When C10H6Cl6HgN2 [P-4b2, No. 117] is calculated with r2SCAN+rVV10, the volume is 14.8 Å³/atom.

We ran DFT-r2SCAN on MgNiRhGa [F-43m] and found that its interband ε2 (3 eV) is 8.9 and its interband ε2 (5 eV) is 8.0.

We ran DFT-r2SCAN on Zr3Y4O12 [P1, No. 1] and found that its bulk modulus is 176 GPa.

When IrNiSe6 [P-1, No. 2] is calculated with DFT-r2SCAN, the mean Bader charge (Ni) is 0.40 e, the mean Bader charge (Ir) is 0.26 e and the mean Bader charge (Se) is -0.11 e.